Computed values

When the aqueous [PtCl2(OH)2(H2O)2] complex (octahedral, S = 0) is calculated with B3LYP-D4/C-PCM with 12 explicit outer waters, the average first-shell Pt–Cl distance is 2.352 angstrom, the Pt–O(H) bond length (avg.) is 1.993 angstrom, the average Pt–OH₂ bond length is 2.079 angstrom, the number of H-bonds donated to outer-shell waters is 6 and the number of H-bonds accepted by the solute from the outer waters is 6.